Simulation summary

At the r²SCAN level, Al₄Ni₃Ag (space group #166) (remark: doubtful: it includes the strain energy of another functional's geometry) shows a mixing energy relative to AlAg and AlNi in the R-3m structure of 62.59 meV per atom.